With r2SCAN, we obtain for a Na-on-Au substitution (Na$_{Au}$) in AuAl$_2$ (Fm$\bar{3}$m) (remark: not checked against measurements) a solution energy (against bulk Na and bulk Au) of 4.50 eV.
With r2SCAN, we obtain for an In atom (bonded to 5 O; to 6 O without the defect; 3.99 Å from the defect) at an O vacancy (charge +2; the missing O was bonded to 4 In; nearest metals In at 2.3 Å, In at 2.5 Å, In at 2.5 Å, In at 3.1 Å and In at 3.6 Å) in amorphous In-Ga-Zn oxide (In:Ga:Zn = 10:1:1) (remark: such values missed their lab check, which had only other elements; a learned potential made the glass) a quadrupole coupling C_Q of ¹¹⁵In of 312 MHz and a field-gradient asymmetry η of 0.38.